According to rigid-ion Morse (force field), Ba2 O6 Ti1 Zr1 [No. 123] (biaxial ε_∥ = +3%, (100) plane) has an energy relative to the unstrained structure of 24.88 meV per atom and an average in-plane stress (tensile positive) of 9.181 GPa.
At the GGA-PBE level, Ba3 O9 Ti2 Zr1 [No. 65] (biaxial ε_∥ = -1.6%, (001) plane) shows an energy relative to the unstrained structure of 7.666 meV per atom and an average in-plane stress (tensile positive) of -5.555 GPa.